Computed values

## Pb3TeO4I2 [Amm2, #38]
SevenNet-0 (machine-learned potential) results
polycrystalline shear modulus in the Voigt-Reuss-Hill approximation: 14.36 GPa
Young's modulus E in the Hill approximation: 37.49 GPa
VRH Poisson's ratio: 0.305
longitudinal wave velocity of the polycrystalline aggregate: 2.612 km s⁻¹
polycrystalline transverse sound velocity: 1.382 km s⁻¹
elastic Debye temperature θ_D: 160.4 K

## ordered GaP0.125As0.625Sb0.25 [R3m, #160]
PBEsol results
polycrystalline shear modulus in the Voigt-Reuss-Hill approximation: 37.79 GPa
Young's modulus E in the Hill approximation: 94.80 GPa
stiffness matrix element C11: 119.0 GPa
stiffness matrix element C12: 40.85 GPa
stiffness matrix element C13: 31.79 GPa
stiffness matrix element C33: 132.0 GPa

## NbIrGe [P-6m2, #187]
MACE-MPA-0 (machine-learned potential) results
polycrystalline shear modulus in the Voigt-Reuss-Hill approximation: 64.38 GPa
Young's modulus E in the Hill approximation: 178.8 GPa
stiffness matrix element C11: 357.1 GPa
stiffness matrix element C12: 281.1 GPa
stiffness matrix element C13: 165.5 GPa
stiffness matrix element C33: 478.0 GPa

## MgZrCu [P4/nmm, #129]
PET-OMat-S (machine-learned potential) results
polycrystalline shear modulus in the Voigt-Reuss-Hill approximation: 38.17 GPa
Young's modulus E in the Hill approximation: 95.94 GPa
stiffness matrix element C11: 116.3 GPa
stiffness matrix element C12: 38.96 GPa
stiffness matrix element C13: 46.46 GPa
stiffness matrix element C33: 95.94 GPa

## HgMgZnS3 [Cm, #8]
MACE-MPA-0 (machine-learned potential) results
polycrystalline shear modulus in the Voigt-Reuss-Hill approximation: 20.02 GPa
Young's modulus E in the Hill approximation: 53.78 GPa
maximum zone-centre vibrational frequency of the computational cell: 322.0 cm⁻¹
enthalpy of mixing ΔH_mix from the R3m end members HgZn2S3 and HgMg2S3: 4.631 meV/atom
VRH Poisson's ratio: 0.343
longitudinal wave velocity of the polycrystalline aggregate: 4.283 km s⁻¹

## ordered In0.25Ga0.75Sb0.75As0.25 [Cm, #8]
PET-OMAD-S (machine-learned potential) results
polycrystalline shear modulus in the Voigt-Reuss-Hill approximation: 25.16 GPa
Young's modulus E in the Hill approximation: 64.30 GPa
VRH Poisson's ratio: 0.278
hardness (Vickers, empirical estimate): 3.799 GPa
longitudinal wave velocity of the polycrystalline aggregate: 3.832 km s⁻¹
polycrystalline transverse sound velocity: 2.125 km s⁻¹

## ordered AlTe0.75S0.25 [Cm, #8]
PET-MAD-S 1.6+D3(BJ) (machine-learned potential) results
polycrystalline shear modulus in the Voigt-Reuss-Hill approximation: 16.11 GPa
Young's modulus E in the Hill approximation: 39.93 GPa
maximum zone-centre vibrational frequency of the computational cell: 437.6 cm⁻¹
enthalpy of mixing ΔH_mix from the P-3m1 end members AlTe and AlS: 45.15 meV/atom
VRH Poisson's ratio: 0.239

## FeTaF6 [Fm-3m, #225]
PET-OMat-S (machine-learned potential) results
polycrystalline shear modulus in the Voigt-Reuss-Hill approximation: 22.69 GPa
Young's modulus E in the Hill approximation: 61.91 GPa
stiffness matrix element C11: 176.1 GPa
stiffness matrix element C12: 25.95 GPa
stiffness matrix element C44: 7.07 GPa
VRH Poisson's ratio: 0.364

## Al6As5Sb [P3m1, #156]
PET-MAD-S 1.6 (machine-learned potential) results
polycrystalline shear modulus in the Voigt-Reuss-Hill approximation: 36.80 GPa
Young's modulus E in the Hill approximation: 92.97 GPa
stiffness matrix element C11: 117.8 GPa
stiffness matrix element C12: 44.41 GPa
stiffness matrix element C13: 30.87 GPa
stiffness matrix element C33: 141.4 GPa

## Sr4MnCuO6 [C2/m]
PBEsol results
polycrystalline shear modulus in the Voigt-Reuss-Hill approximation: 48.57 GPa
Young's modulus E in the Hill approximation: 124.5 GPa
maximum zone-centre vibrational frequency of the computational cell: 573.3 cm⁻¹
highest spin magnetic moment among all atomic sites: 2.797 μB
enthalpy of mixing ΔH_mix from the Immm end members Sr2CuO3 and Sr2MnO3: -5.014 meV/atom
VRH Poisson's ratio: 0.282

## ordered Al0.6Ga0.4As [R3m, #160]
GFN1-xTB (tight binding) results
polycrystalline shear modulus in the Voigt-Reuss-Hill approximation: 28.94 GPa
Young's modulus E in the Hill approximation: 75.19 GPa
stiffness matrix element C11: 107.7 GPa
stiffness matrix element C12: 43.47 GPa
stiffness matrix element C13: 36.59 GPa
stiffness matrix element C33: 112.7 GPa

## PtCdAgZn [P4mm, #99]
PET-MAD-S 1.6 (machine-learned potential) results
polycrystalline shear modulus in the Voigt-Reuss-Hill approximation: 26.53 GPa
Young's modulus E in the Hill approximation: 72.85 GPa
stiffness matrix element C11: 144.6 GPa
stiffness matrix element C12: 65.06 GPa
stiffness matrix element C13: 87.25 GPa
stiffness matrix element C33: 99.37 GPa

## Al4PNSb2 [P-4m2, #115]
PET-OMat-S (machine-learned potential) results
polycrystalline shear modulus in the Voigt-Reuss-Hill approximation: 35.79 GPa
Young's modulus E in the Hill approximation: 92.16 GPa
stiffness matrix element C11: 121.9 GPa
stiffness matrix element C12: 44.33 GPa
stiffness matrix element C13: 54.12 GPa
stiffness matrix element C33: 102.3 GPa

## AlSiTe3 [C2/m, #12]
rVV10 results
polycrystalline shear modulus in the Voigt-Reuss-Hill approximation: 15.46 GPa
Young's modulus E in the Hill approximation: 39.42 GPa
VRH Poisson's ratio: 0.275

## MgHg2S3 [Cc]
PET-OMat-S (machine-learned potential) results
polycrystalline shear modulus in the Voigt-Reuss-Hill approximation: 17.60 GPa
Young's modulus E in the Hill approximation: 47.34 GPa
VRH Poisson's ratio: 0.345
longitudinal wave velocity of the polycrystalline aggregate: 3.630 km s⁻¹
polycrystalline transverse sound velocity: 1.765 km s⁻¹
elastic Debye temperature θ_D: 200.4 K

## Mg3ZrRh4 [P4/mmm, #123]
MACE-MPA-0 (machine-learned potential) results
polycrystalline shear modulus in the Voigt-Reuss-Hill approximation: 62.59 GPa
Young's modulus E in the Hill approximation: 161.8 GPa
stiffness matrix element C11: 225.4 GPa
stiffness matrix element C12: 74.27 GPa
stiffness matrix element C13: 98.56 GPa
stiffness matrix element C33: 179.8 GPa

## Zr3CN [R-3, #148]
SevenNet-l3i5 (machine-learned potential) results
polycrystalline shear modulus in the Voigt-Reuss-Hill approximation: 66.85 GPa
Young's modulus E in the Hill approximation: 178.6 GPa
stiffness matrix element C11: 263.1 GPa
stiffness matrix element C12: 132.3 GPa
stiffness matrix element C13: 142.8 GPa
stiffness matrix element C33: 272.6 GPa

## kesterite CZGSe
SevenNet-l3i5 (machine-learned potential) results
polycrystalline shear modulus in the Voigt-Reuss-Hill approximation: 20.85 GPa
Young's modulus E in the Hill approximation: 55.95 GPa
stiffness matrix element C11: 76.66 GPa
stiffness matrix element C12: 50.18 GPa
stiffness matrix element C13: 50.13 GPa
stiffness matrix element C33: 76.43 GPa

## ordered SnS0.2Se0.4Te0.4 [R3m, #160]
PBEsol results
polycrystalline shear modulus in the Voigt-Reuss-Hill approximation: 30.62 GPa
Young's modulus E in the Hill approximation: 76.97 GPa
stiffness matrix element C11: 92.66 GPa
stiffness matrix element C12: 26.89 GPa
stiffness matrix element C13: 40.72 GPa
stiffness matrix element C33: 72.85 GPa

## Rb2KTlI4 [P2/m, #10]
PET-MAD-S 1.6 (machine-learned potential) results
polycrystalline shear modulus in the Voigt-Reuss-Hill approximation: 6.12 GPa
Young's modulus E in the Hill approximation: 15.60 GPa
VRH Poisson's ratio: 0.276
longitudinal wave velocity of the polycrystalline aggregate: 2.209 km s⁻¹
polycrystalline transverse sound velocity: 1.229 km s⁻¹
elastic Debye temperature θ_D: 112.7 K

## GaPV2O8 [C2/m, #12]
SevenNet-l3i5 (machine-learned potential) results
polycrystalline shear modulus in the Voigt-Reuss-Hill approximation: 30.27 GPa
Young's modulus E in the Hill approximation: 81.61 GPa
VRH Poisson's ratio: 0.348
longitudinal wave velocity of the polycrystalline aggregate: 5.663 km s⁻¹
polycrystalline transverse sound velocity: 2.733 km s⁻¹
elastic Debye temperature θ_D: 407.7 K

## NaSc2BiO6 [R3]
optPBE-vdW results
polycrystalline shear modulus in the Voigt-Reuss-Hill approximation: 55.25 GPa
Young's modulus E in the Hill approximation: 142.8 GPa
stiffness matrix element C11: 204.5 GPa
stiffness matrix element C12: 94.58 GPa
stiffness matrix element C13: 67.55 GPa

## InTiZnGa [Pmmm, #47]
PET-MAD-S 1.6 (machine-learned potential) results
polycrystalline shear modulus in the Voigt-Reuss-Hill approximation: 42.93 GPa
Young's modulus E in the Hill approximation: 110.6 GPa
VRH Poisson's ratio: 0.288
longitudinal wave velocity of the polycrystalline aggregate: 4.438 km s⁻¹
polycrystalline transverse sound velocity: 2.421 km s⁻¹
elastic Debye temperature θ_D: 313.4 K

## Al2B4As3P3 [Cm, #8]
PET-OMat-S (machine-learned potential) results
polycrystalline shear modulus in the Voigt-Reuss-Hill approximation: 68.35 GPa
Young's modulus E in the Hill approximation: 168.2 GPa
maximum zone-centre vibrational frequency of the computational cell: 717.3 cm⁻¹
enthalpy of mixing ΔH_mix from the P3m1 end members AlB2As3 and AlB2P3: 7.468 meV/atom
VRH Poisson's ratio: 0.231
hardness (Vickers, empirical estimate): 10.32 GPa